Calculated properties

When the protolytic elimination of H2 from GeH4 + HN(CH3)2 to form GeH3N(CH3)2 in the gas phase is calculated with ωB97M-V//ωB97X-D3(BJ), the Eckart tunnelling correction κ for the highest-energy TS at 100 °C is 3.9, the Eckart tunnelling correction κ for the highest-energy TS at 200 °C is 2.1, the Eckart tunnelling correction κ for the highest-energy TS at 300 °C is 1.6 and the Eckart tunnelling correction κ for the highest-energy TS at 400 °C is 1.4. When technetium replacing silicon (TcSi) in quartz (SiO2) (P3221, no. 154) (charge +1, spin 1, about C2 symmetry, nucleus: Tc with 4 O at 1.80 Å, part of the defect and with the most spin) is calculated with PBEsol on HSE06 geometries (remark: transition-metal guests' couplings missed their lab check; the orbital term is left out, and may be large), the ⁹⁹Tc dipolar hyperfine constant b (A∥ = a + 2b) is -7.28 MHz. We ran B3LYP-D4/C-PCM on TS1 for Si–N bond cleavage in Si(CH3)(OH)2-NHSiH3 (SiCN cluster model) by aqueous H2F3⁻ (3 further explicit waters, etchant at 1 mol/L, associative path; at this point: Si-F forms) and found that its Si–N(leaving group) distance is 1.855 angstrom, its imag. freq. (abs. value) is 146 cm-1, its incipient Si–F bond length is 2.246 angstrom and its angle between the incoming and leaving groups at the reaction center is 79 deg. We ran r2SCAN meta-GGA on a Ga vacancy near the interface of SiO2 on the polar faces of Al0.25Ga0.75N (1.2 Å into the Al0.25Ga0.75N from interface 2, the N face, (000-1), of Al0.25Ga0.75N against SiO2, at a site bonded to 4 N) (remark: one site in one model; a metastable level in HSE06; the defect moves or rebonds away from this site; includes a wider rearrangement of the stack; not converged with the cell's size; the same calculation in HSE06 missed its lab check) and found that its (+2/-1) charge transition level above the VBM of Al0.25Ga0.75N is 1.26 eV and its (0/-1) charge transition level above the VBM of Al0.25Ga0.75N is 1.03 eV. When a hydrogen–vacancy defect pair (H_i–v_Sc) in cubic Sc2O3 (net charge 0, at the Sc lattice position having 6 O atoms 2.08 to 2.16 Å away) is calculated with r2SCAN meta-GGA (remark: such values missed their lab check, which had only other elements), the initial-state shift in Sc 2p core-electron binding energy (ΔCEBE) from its perfect-crystal value, for a single atom 3.7 Å from the defect center is -0.33 eV. When the aqueous reaction Si(CH3)2(OSiH3)(CH2CH3) + H2O → Si(OH)(CH3)2(CH2CH3) + SiH3(OH) (undissociated molecules at 1 mol/L in pure water, no explicit solvent) is calculated with DLPNO-CCSD(T)/CBS//B3LYP-D4 plus ωB97M-V/SMD solvation (remark: checked against only a few measurements), the ΔrG(25 °C) is 9.9 kJ mol⁻¹. When an O atom (bonded to 3 In at 2.09 to 2.16 Å) in amorphous mixed oxide of indium, gallium and zinc in the atomic proportions 3:2:1 (defect-free, melt-quenched sample 4) is calculated with r2SCAN meta-GGA (remark: such values missed their lab check; a learned potential made the glass), the ¹⁷O QCC (C_Q) is 3.09 MHz and the η (EFG) is 0.66. We ran HSE06 hybrid DFT on a hydrogen–lithium defect pair (H_i–Li_Al) in AlN (charge +1, spin 1, about Cs symmetry, nucleus: N with 3 Al at 1.90 to 1.94 Å and 1 Li at 2.03 Å, with the most spin, mean of 2 alike) (remark: the ground state is unsure) and found that its site-projected net spin of p character (PAW sphere) is 0.497 electrons. We ran HSE06 hybrid DFT on rhodium replacing silicon (RhSi) in beta-Si3N4 (charge -1, spin 1, about C1 symmetry, nucleus: Si with 4 N at 1.66 to 1.75 Å, 3.07 Å from the atom with the most spin) (remark: the isotropic part lacks core polarization) and found that its eigenvalue of A(²⁹Si) closest to zero is -6.65 MHz, its ²⁹Si hyperfine parameter A2 (principal values ordered by magnitude) is -7.64 MHz and its ²⁹Si A-tensor eigenvalue of greatest magnitude is -9.32 MHz. We ran r2SCAN+rVV10 on the reaction Si-C + CH3OH → Si-OCH3 + H-C of one molecule with one Si-C bond in amorphous Si28B24N54C8H10 cell representing SiBCN with 8 at.% H (a single Si–C bond of 1.93 Å picked for a low-lying TS, where the attacked Si has 3 N and 1 C neighbours and the leaving C has 2 B and 2 Si, inclined at 95°, 112° and 129° to the bond, without the molecule (pristine bond)) (remark: the glass is a bond-switching model) and found that its net Bader charge of the silicon atom under attack is 2.89 e and its partial charge (Bader) on the leaving C is -2.44 e. We ran HSE06 on r2SCAN geometries on a Ga atom (bonded to 5 O; 3.45 Å from the defect) at an O vacancy holding two H (charge 0; as two H on metals; the missing O was bonded to 1 In, 1 Ga and 1 Zn; nearest metals Ga at 1.7 Å, Zn at 2.1 Å, In at 2.3 Å, Ga at 3.3 Å and Ga at 3.7 Å) in amorphous mixed oxide of indium, gallium and zinc in the atomic proportions 1:4:1 (remark: such values missed their lab check; a learned potential made the glass) and found that its ⁷¹Ga quadrupole coupling C_Q (eQV_zz/h) is 8.6 MHz. When an interstitial Ag atom in amorphous hydrogenated silicon carbonitride, a-SiCN:H, containing 21 at.% H (charge: 0, configurational average over supercells) is calculated with HSE06 on r2SCAN geometries (remark: not checked against measurements; the glass is a bond-switching model; charge or spin leaves the guest in some cells; the guest binds to a flaw of the glass in some cells; a lower path may be missing), the activation barrier for moving 10 Å from the ground-state site is 2.09 eV.